{"formula": "PbCd3S4", "sg": "Cm", "case": "(010) facet, 4.2 Å film", "xc": "r²SCAN", "remark": "doubtful: this method may have relaxed the cell to another structure than the given one", "surface energy per unit area [J m-2]": 0.31}
{"formula": "CaCo2Sb2", "sg": "I4/mmm", "case": "(100) facet, 8.5 Å film", "xc": "HSE", "remark": "doubtful: it includes the strain energy of another functional's geometry", "surface energy per unit area [J m-2]": 0.22}